With DFT (PBE), we obtain for Nb1 S4 Sb1 in Cmmm a density of states within about 0.2 eV of the Fermi energy of 0.296 states/eV per atom.
With WC, we obtain for Ag1 Al1 Co1 Pt1 in P4mm (remark: doubtful: it includes the strain energy of another functional's geometry) a ΔH_f of -0.16 eV per atom.
Calculations on S1 Se7 Ti3 W1 in P3m1 with HSE03 (remark: doubtful: the step to a band edge, which was taken from another method's bands, may not hold here) yield a theoretical bandgap of 0.00 eV.
Calculations on ordered Sn0.375Si0.625 in Pm with DFT (PBE) yield a ΔH_f of 0.19 eV per atom.
Calculations on Ge1 In1 Sb1 Se4 in I-4m2 with SevenNet-0 (machine-learned potential) yield a ΔH_f of -0.25 eV per atom.
Calculations on Ni6AlSn2 in P-62m with MACE-MPA-0 (machine-learned potential) (remark: without LO-TO splitting) yield a top zone-centre optical mode of 347 cm^-1.
Calculations on C1 Fe3 Ni1 Y1 in P6/mmm with DFT (PBE) yield a maximum local spin moment of 1.620 μ_B.
With DFT (PBE), we obtain for Fe1 K1 S1 Se1 in Cc (+3.6% biaxial strain in the (001) plane, other dimensions held) (remark: not the ground state) a ⟨d_NN⟩ of 2.515 angstrom, a d_min(Se–first shell) of 2.340 angstrom and a first-shell Se bond distance (max.) of 2.352 angstrom.